First-principles data

LDA on r2SCAN+rVV10 geometries gives a free-standing (-111) slab of monoclinic (P21/c) ZrO2 with 5 cation layers (after adsorption of 2 H2O per 44 Å² on each of the two surfaces) (remark: not checked against measurements; sensitive to the arrangement of H) an absolute electrostatic potential energy difference between the vacuum regions on either side of the slab of 0.00 eV.

PBEsol on r2SCAN+rVV10 geometries predicts that an unsupported (010) nanosheet comprising 4 cationic layers of orthorhombic Pca21-Hf0.5Zr0.5O2 (polar axis along c, alternating Hf and Zr planes, 2 H2O adsorbed per 27 Å² surface cell on each side) (remark: not checked against measurements; sensitive to the arrangement of H) has an absolute electrostatic potential energy difference between the vacuum regions on either side of the slab of 0.00 eV.

PBEsol on r2SCAN+rVV10 geometries predicts that a free-standing (100) film of 6 cation layers cut from θ (C2/m) Al2O3 (indexed on a 11.8 × 2.9 × 5.6 Å cell, 2×1 cell, with 2 × (O replaced by NH) on each face per 33 Å² cell) (remark: not checked against measurements; sensitive to the arrangement of H) has an absolute electrostatic potential energy difference between the vacuum regions on either side of the slab of 0.00 eV.

PBEsol on r2SCAN+rVV10 geometries predicts that a free-standing (110) film of 8 cation layers cut from polar orthorhombic (Pca21) HfO2 (polar axis c, with 1 HCl taken up on each face per 36 Å² cell) (remark: not checked against measurements; sensitive to the arrangement of H) has an absolute electrostatic potential energy difference between the vacuum regions on either side of the slab of 0.00 eV.

r2SCAN+rVV10 gives a free-standing (100) film of 6 cation layers cut from body-centred tetragonal (P42/mnm) GaN (Miller indices referred to a 5.5 × 5.5 × 3.2 Å cell, 2×1 surface cell, 2 H2O adsorbed per 35 Å² cell on each surface) (remark: not checked against measurements; sensitive to the arrangement of H) an absolute electrostatic potential energy difference between the vacuum regions on either side of the slab of 0.01 eV and an ionisation energy minus that of the adsorbate-free film (taken from the bulk valence band edge, mean of both sides) of -1.31 eV.

r2SCAN on r2SCAN+rVV10 geometries gives a free-standing (110) film of 8 cation layers cut from cubic (fluorite, Fm-3m) CeO2 (with 6 H2O taken up on each face per 42 Å² cell) (remark: not checked against measurements; some molecules are loosely bound and turn easily; sensitive to the arrangement of H) an absolute electrostatic potential energy difference between the vacuum regions on either side of the slab of 0.00 eV.

r2SCAN+rVV10 predicts that an unsupported (001) thin film of brookite-phase TiO2 with 6 cation layers (indexed with a = 9.2 Å, b = 5.4 Å, c = 5.1 Å, coverage of 1 NH3 per 50 Å² on each surface) (remark: not checked against measurements; sensitive to the arrangement of H) has an absolute electrostatic potential energy difference between the vacuum regions on either side of the slab of 0.00 eV and an ionisation energy minus that of the adsorbate-free film (taken from the bulk valence band edge, mean of both sides) of -1.07 eV.

r2SCAN+rVV10 predicts that a free-standing (010) film of 10 cation layers cut from β (C2/m) Ga2O3 (indexed on a 12.2 × 3.0 × 5.8 Å cell, with 2 NH3 taken up on each face per 69 Å² cell) (remark: not checked against measurements; sensitive to the arrangement of H) has an absolute electrostatic potential energy difference between the vacuum regions on either side of the slab of 0.00 eV.

LDA on r2SCAN+rVV10 geometries predicts that a free-standing (10-10) film of 6 cation layers cut from wurtzite (P63mc) AlN (2×1 cell, with 3 HF taken up on each face per 31 Å² cell) (remark: not checked against measurements; some molecules are loosely bound and turn easily; sensitive to the arrangement of H) has an absolute electrostatic potential energy difference between the vacuum regions on either side of the slab of 0.00 eV.